Ra2GeO4 [I4/mmm], (001) surface, 13.3 Å film by r2SCAN+D3(BJ) → IP 2.81 eV
wurtz-stannite Ag2CdGeS4, Mo atom occupying an Ag lattice site (Mo_Ag), 1 in 8 by DFT (r2SCAN) → net μ_spin per cell 1 Bohr magnetons, maximum local spin moment 0.566 Bohr magnetons
Ca3Mg5C16 [Fmmm, orthorhombic] by DFT (r2SCAN) → harmonic average of the effective mass of holes over crystal directions 1.451 m0
Rb4GaI5 [I4, tetragonal] by PET-OMat-S (machine-learned potential) → mean atomic volume 50.0 Å³ per atom
CaBi2S4, ultrathin sheet by HISS → IP 7.33 eV
LaTiO3(001) slab [C2/m, monoclinic], 17.5 Å film by hybrid DFT (HSE06) (remark: doubtful: the gap is so narrow that the bands may be crossed or inverted) → calculated bandgap energy 0.12 eV [experiment: bulk LaTiO3 (phase not stated): band gap 0.2 eV (Mott insulating phase, approximate)]
HfMoSb4 [Cm, monoclinic], neutral antisite Mo on the Hf sublattice (Mo_Hf), 48-atom cell, from the pure elements by r2SCAN-L (remark: doubtful: it includes the strain energy of another functional's geometry) → defect formation enthalpy ΔH_f 1.56 eV
MgMn2Cl6 [C2/m] by HISS (remark: not the ground state) → net magnetic moment μ 1.11 μB/atom